Computed values

a bilayer of GaSe-type Ga2SeTe (Te-Ga-Ga-Se from the bottom) on ZrSe2 in AbC CbbC stacking, sites lettered from the bottom, anions in capitals, strained to a common lattice by rev-vdW-DF2 (remark: not checked against measurements; rough, as the gap is nearly or fully closed; sensitive to the choice of valence shells) -> energy relative to AbC AccA stacking 85.02 meV per unit cell, interlayer gap Δz between the interfacial atomic planes 3.819 Å
bilayer of GaSe-type GaInSe2 (Se-In-Ga-Se from the bottom) on SnSe2 midway between AbC AccA and AbC BaaB stacking, sites lettered from the bottom, anions in capitals, strained to a common lattice by HSE06-D3(BJ) on r²SCAN+rVV10 geometries (remark: not checked against measurements; sensitive to the layer spacing, which this method didn't relax) -> energy relative to AbC AccA stacking 29.44 meV per unit cell
bilayer of GaSe-type Ga2SSe (S-Ga-Ga-Se from the bottom) on ZrS2 in AbC BaaB stacking, sites lettered from the bottom, anions in capitals, strained to a common lattice by r²SCAN+rVV10 (remark: not checked against measurements) -> energy relative to AbC AccA stacking 10.85 meV per unit cell, interlayer gap Δz between the interfacial atomic planes 3.139 Å, electrostatic potential difference (vacuum above minus vacuum below) 204.6 mV, rigid-layer shear mode frequency 14.3 cm-1, LB mode frequency (rigid-layer approximation) 31.9 cm-1, bottom-to-top interlayer electron transfer Δn 0.20 ×10¹² cm⁻²
bilayer of GaSe-type GaInS2 (S-In-Ga-S from the bottom) on SnS2 with its upper layer shifted 5/6 of the cell's long diagonal from AbC CbbC stacking, sites lettered from the bottom, anions in capitals, strained to a common lattice, AbC AccA is at 1/3 by r²SCAN+rVV10 (remark: not checked against measurements) -> energy relative to AbC AccA stacking 46.85 meV per unit cell, interlayer gap Δz between the interfacial atomic planes 3.470 Å, electrostatic potential difference (vacuum above minus vacuum below) 419.1 mV
bilayer of GaSe-type GaInS2 (S-Ga-In-S from the bottom) on HfSe2 midway between AbC AccA and AbC BaaB stacking, sites lettered from the bottom, anions in capitals, strained to a common lattice by r²SCAN+rVV10 (remark: not checked against measurements) -> energy relative to AbC AccA stacking 19.16 meV per unit cell, interlayer gap Δz between the interfacial atomic planes 3.269 Å, electrostatic potential difference (vacuum above minus vacuum below) -367.2 mV